DFT results

formula & space group & case & functional & change in total magnetization of the cell upon insertion of one Ag atom [μB] \\
\hline
Cd₃BeSe₄ (cadmium beryllium selenide) & P-43m, no. 215 & interstitial Ag & r2SCAN+rVV10 & 0.00 \\
Ba₂Mg(AsO₄)₂ & P2₁/c, no. 14 & interstitial Ag & SCAN & 1 \\
columbite-type MgV₂O₆ & Pbcn, no. 60 & interstitial Ag & r2SCAN & 1 \\